First-principles data

[PBEsol] Tl2PdClBr3 in Amm2 (remark: without LO-TO splitting): highest zone-center phonon frequency = 307 cm⁻¹
[PBEsol] La2Zr2O5Te2 in I4/mmm (remark: without LO-TO splitting): highest zone-center phonon frequency = 800 cm⁻¹
[SevenNet-l3i5 (machine-learned potential)] Mg2CuAs2O8 in P-1 (remark: without LO-TO splitting): highest zone-center phonon frequency = 846 cm⁻¹
[MACE-MPA-0 (machine-learned potential)] Sr2CoPtO6 in I4/m (remark: doubtful: it relaxed to a cell whose proportions differ from the given one's by over 8%; without LO-TO splitting): highest zone-center phonon frequency = 474 cm⁻¹